[GFN1-xTB (tight binding)] rhombohedral NbSi3C4 (#160): density of electronic states g(E) within roughly 0.2 eV on either side of the Fermi level = 0.587 states/eV per atom
[HSE12s] Zn2LaSi2 (P4/mmm), on the lattice of Mg2LaSi2: density of electronic states g(E) within roughly 0.2 eV on either side of the Fermi level = 0.242 states/eV per atom
[SG4] La5YSe4 (I4/m): density of electronic states g(E) within roughly 0.2 eV on either side of the Fermi level = 0.969 states/eV per atom
[LDA] trigonal Hf2TiSe3Te3 (#156): density of electronic states g(E) within roughly 0.2 eV on either side of the Fermi level = 0.301 states/eV per atom
[MS-B86bl] tetragonal MnNiGa2 (#123), on the lattice of MnPdGa2: density of electronic states g(E) within roughly 0.2 eV on either side of the Fermi level = 0.508 states/eV per atom, average band velocity magnitude at EF = 3.954 10⁵ m/s, spin polarisation near the Fermi level = 12.32 %, maximum local spin moment = 2.905 Bohr magnetons
[PBEsol+D3(BJ)] Hg2MgTe3 (P-3m1): density of electronic states g(E) within roughly 0.2 eV on either side of the Fermi level = 0.515 states/eV per atom
[WC] hexagonal Pd3Co (#194): density of electronic states g(E) within roughly 0.2 eV on either side of the Fermi level = 1.409 states/eV per atom, spin polarisation near the Fermi level = -72.64 %, maximum local spin moment = 2.147 Bohr magnetons [experiment: Pd3Co (phase not stated): ordered moment 1.92 μB (for Co, neutron diffraction)]
[HSE06] orthorhombic Mo3CAs (#63), +0.5% biaxial strain in the (001) plane: density of electronic states g(E) within roughly 0.2 eV on either side of the Fermi level = 0.557 states/eV per atom, total energy per atom referenced to zero strain = 0.894 meV per atom, mean in-plane stress σ∥ (positive = tensile) = 2.046 GPa
[OFR2] trigonal PdAuSn2 (#164), at 2 GPa: density of electronic states g(E) within roughly 0.2 eV on either side of the Fermi level = 0.336 states/eV per atom, average band velocity magnitude at EF = 9.726 10⁵ m/s
[optB86b-vdW] ZrSeTe (Immm), at 4.5 GPa: density of electronic states g(E) within roughly 0.2 eV on either side of the Fermi level = 0.831 states/eV per atom
[vdW-DF-cx] tetragonal Ru3Mo4 (#139): density of electronic states g(E) within roughly 0.2 eV on either side of the Fermi level = 1.261 states/eV per atom
[r2SCAN+rVV10] tetragonal Mn4FePtNi4 (#83): density of electronic states g(E) within roughly 0.2 eV on either side of the Fermi level = 0.349 states/eV per atom, spin polarisation near the Fermi level = -10.73 %, maximum local spin moment = 3.859 Bohr magnetons, orbital magnetic moment μL of the most magnetic species = 0.011 Bohr magnetons
[WC] L12 PdCu3 (#221), +1.5% uniaxial strain along [110], other dimensions held (remark: doubtful: the k-mesh, or the interpolation on it, may be too coarse): density of electronic states g(E) within roughly 0.2 eV on either side of the Fermi level = 0.370 states/eV per atom, average band velocity magnitude at EF = 7.003 10⁵ m/s
[r2SCAN+D4] As4Te3 (R-3m), on the lattice of As4Se3: density of electronic states g(E) within roughly 0.2 eV on either side of the Fermi level = 0.197 states/eV per atom
[revTPSS] tetragonal Cs2RbNbOF5 (#107) (remark: doubtful: a missing or small moment may come from starting with too little spin, or none): density of electronic states g(E) within roughly 0.2 eV on either side of the Fermi level = 0.551 states/eV per atom
[TM] AgCu3 (P4/nmm): density of electronic states g(E) within roughly 0.2 eV on either side of the Fermi level = 0.303 states/eV per atom
[rMS-RPBEl] MnCr3Ga4 (P4/mmm): density of electronic states g(E) within roughly 0.2 eV on either side of the Fermi level = 0.458 states/eV per atom, spin polarisation near the Fermi level = -53.20 %, maximum local spin moment = 2.657 Bohr magnetons
[r2SCAN] tetragonal Bi2Sc2O (#123), at 8 GPa: density of electronic states g(E) within roughly 0.2 eV on either side of the Fermi level = 0.696 states/eV per atom
[r2SCAN] monoclinic copper(II) oxide (#12): density of electronic states g(E) within roughly 0.2 eV on either side of the Fermi level = 0.493 states/eV per atom, average band velocity magnitude at EF = 2.490 10⁵ m/s
[r2SCAN] Sc3BiN (Pm-3m), on the lattice of Sc3InN: density of electronic states g(E) within roughly 0.2 eV on either side of the Fermi level = 0.763 states/eV per atom, Hill shear modulus = 56.95 GPa, isotropic Young's modulus in the Voigt–Reuss–Hill (VRH) scheme = 147.2 GPa, C11 = 191.7 GPa, C12 = 81.14 GPa, C44 = 58.09 GPa
[OFR2] RuPdNi2B2 (Fmm2) (remark: doubtful: the average over energy may be far from the value at the Fermi level itself, and can even change the other way): density of electronic states g(E) within roughly 0.2 eV on either side of the Fermi level = 0.525 states/eV per atom
[r2SCAN] rhombohedral BaCu4As2 (#166), +0.8% biaxial strain in the (0001) plane: density of electronic states g(E) within roughly 0.2 eV on either side of the Fermi level = 0.199 states/eV per atom, total energy per atom referenced to zero strain = 1.118 meV per atom, mean in-plane stress σ∥ (positive = tensile) = 1.477 GPa
[HSE06] orthorhombic Ta3Ni (#65), at 8 GPa: density of electronic states g(E) within roughly 0.2 eV on either side of the Fermi level = 0.758 states/eV per atom, average band velocity magnitude at EF = 4.346 10⁵ m/s
[r2SCAN] orthorhombic TiVGe4 (#22), +0.8% biaxial strain in the (001) plane: density of electronic states g(E) within roughly 0.2 eV on either side of the Fermi level = 0.436 states/eV per atom, total energy per atom referenced to zero strain = 1.314 meV per atom, mean in-plane stress σ∥ (positive = tensile) = 1.825 GPa